[PBEsol+D3] K3NaH4 in Pm-3m: bulk modulus = 16 GPa
[DFT (PBE)] (110)-oriented B2 NiAl surface, film thickness 10.2 Å: specific surface energy = 1.57 J/m²
[revPBE] LiAg2Ga in Fm-3m, (110) surface, 9.0 Å film (remark: doubtful): average DOS within approximately ±0.2 eV of the Fermi level = 0.271 states/eV per atom
[HSE06@PBE] Cd1 Hg1 Te3 Zn1, (010) film, ~9 Å slab cut parallel to the {100} planes of the tetragonal parent structure: ionization energy = 5.55 eV
[DFT (PBEsol)] scheelite-type PbWO4 in I41/a, (001) surface, 9.0 Å film: specific surface energy = 0.33 J/m²
[r²SCAN+rVV10] Ag1 Ge1 Sc1, (10-10) film, thickness ≈ 8 Å, indices referred to the ordered cell: average DOS within approximately ±0.2 eV of the Fermi level = 0.501 states/eV per atom
[PET-OMAD-S (machine-learned potential)] (112̄0)-oriented Mo1 N2 Nb1 surface in #187, film thickness 5.9 Å: specific surface energy = 1.91 J/m²
[DFT (LDA)] ordered Mg₀.₂₅Zn₀.₇₅Ge₀.₅Si₀.₅N₂ in #1: E_form = -0.95 eV per atom
[MACE-MPA-0 (machine-learned potential)] (112̄0)-oriented ordered CdSe₀.₅Te₀.₅ surface in #156, film thickness 6.7 Å: specific surface energy = 0.19 J/m²
[optB88-vdW] Pd1 Si1 in #198: average DOS within approximately ±0.4 eV of the Fermi level = 0.361 states/eV per atom
[DFT (PBEsol)] (010)-oriented Mn1 Rh1 S4 surface in #14, film thickness 5.5 Å (remark: doubtful): specific surface energy = 1.22 J/m²
[DFT (PBE)] Cr1 Ta1 V4 in #216, neutral interstitial H atom (Hᵢ), 24-atom simulation cell: average DOS within approximately ±0.4 eV of the Fermi level = 0.683 states/eV per atom
[r²SCAN+rVV10] S1 Se1 Ti1 in #186, sheet, 1 layer thick: theoretical lowest direct bandgap = 1.143 eV
[DFT (PBEsol)] CrMn2O6, V substituting for Cr in a sheet, 1 in 4 (remark: doubtful: it includes the strain energy of another functional's geometry): substitutional energy = -1.81 eV
[DFT (PBEsol)] (0001)-oriented Ta2 Ti1 surface in #164, film thickness 11.3 Å: average nearest-neighbor distance = 2.678 angstrom, slab thickness between the outermost nuclei = 9.601 angstrom, shortest interatomic distance = 2.555 angstrom
[DFT (PBE)] K2CdSiSe4 in I-4, (100) surface, 3.8 Å film: specific surface energy = 0.26 J/m²